{"formula": "InAl₃N₃Sb", "sg": "Pm, monoclinic", "xc": "r2SCAN+SOC", "average volume per atom [Å^3/atom]": 16}
{"formula": "BaSnTe₂", "sg": "R3̄m, rhombohedral", "xc": "PET-MAD-S 1.6 (machine-learned potential)", "remark": "without LO-TO splitting", "maximum zone-center phonon frequency (no LO-TO splitting) [cm-1]": 118}
{"formula": "Ba₂LaTaO₆", "sg": "C2/m, monoclinic", "xc": "r2SCAN+D3(BJ)", "relative permittivity εr (electronic contribution, averaged over directions)": 4.319, "polarization-averaged long-wavelength refractive index": 2.078}
{"formula": "Cd2Hg2SeTe3", "sg": "P3m1", "xc": "HSE03", "average volume per atom [Å^3/atom]": 34}
{"formula": "CaCoMnGe₂", "sg": "I4̄m2, tetragonal", "case": "ε_biax = +1% in the (001) plane", "xc": "DFT (r2SCAN)", "N(E) within ~0.2 eV of EF [states/eV per atom]": 0.687, "spin polarization ratio near the Fermi energy [%]": -26.96, "maximum local spin moment [μ_B]": 3.618, "E_strain [meV per atom]": 5.301, "mean in-plane stress σ∥ (positive = tensile) [GPa]": 2.444}
{"formula": "PdNiSn₂", "sg": "P4/mmm, tetragonal", "xc": "DFT (PBEsol)", "average volume per atom [Å^3/atom]": 17}
{"formula": "Ga₅AlAs₆", "sg": "C222, orthorhombic", "xc": "LAK", "calculated Eg^dir [eV]": 1.660}
{"formula": "Zr₂MoPt", "sg": "Fm3̄m, cubic", "xc": "TM", "formation energy [eV per atom]": -0.5}
{"formula": "MgZn₅Se₄Te₂", "sg": "P3m1, trigonal", "xc": "DFT (r2SCAN)", "calculated density [g/cm^3]": 5.042, "⟨dNN⟩ [Å]": 2.493, "lattice constant a [Å]": 4.144, "lattice parameter c [Å]": 20.43, "average nearest-neighbor distance at the 4-coordinate Zn site [Å]": 2.531}
{"formula": "ordered In₀.₅Al₀.₅As₀.₂₅Sb₀.₇₅", "sg": "Pmm2, orthorhombic", "xc": "vdW-DF2", "lowest optical phonon frequency at Γ (imaginary shown as negative) [cm-1]": 40.66}
{"formula": "W₃TiV₂C₆", "sg": "P3m1, trigonal", "xc": "DFT (r2SCAN)", "calculated density [g/cm^3]": 10.84, "⟨dNN⟩ [Å]": 2.135, "lattice constant a [Å]": 3.031, "lattice parameter c [Å]": 14.89, "average nearest-neighbor distance at the 6-coordinate W site [Å]": 2.166}
{"formula": "FrInO2", "sg": "I-42d", "case": "+1% uniaxial strain along [100]", "xc": "hybrid DFT (HSE06)", "calculated Eg [eV]": 3.1}
{"formula": "WTlOI₂Br₂", "sg": "C2/m, monoclinic", "xc": "HISS", "N(E) within ~0.4 eV of EF [states/eV per atom]": 0.333}
{"formula": "C₂BrNO", "sg": "P1̄, triclinic", "xc": "r2SCAN+D3(BJ)", "remark": "without LO-TO splitting", "maximum zone-center phonon frequency (no LO-TO splitting) [cm-1]": 2292}
{"formula": "MoPd2", "sg": "Cmcm", "xc": "SevenNet-l3i5 (machine-learned potential)", "average volume per atom [Å^3/atom]": 15}
{"formula": "Ba2HfSe4", "sg": "I4/mmm", "case": "+1.5% biaxial strain in the (001) plane, other dimensions held", "xc": "hybrid DFT (HSE06)", "remark": "without LO-TO splitting", "maximum zone-center phonon frequency (no LO-TO splitting) [cm-1]": 210}